DFT results

DFT-r2SCAN predicts that an In atom (with a share of the trapped electrons; neighbours O at 2.15, 2.27 and 2.28 Å; nearest metal In at 3.06 Å; 2.64 Å from the defect) at interstitial H (charge -1; as a hydroxyl; nearest metals Ga at 2.3 Å, Zn at 2.4 Å, In at 2.6 Å, Zn at 2.9 Å and In at 3.0 Å) in amorphous InGaZnO4 of low density (4.75 g/cm³) (remark: such values missed their lab check, which had only other elements; a learned potential made the glass; metals trap two of the electrons, and in HSE06 such forms are almost never as stable as charge +1) has a nuclear quadrupole interaction constant C_Q(¹¹⁵In) of -286 MHz and a quadrupolar asymmetry parameter ηQ of 0.35.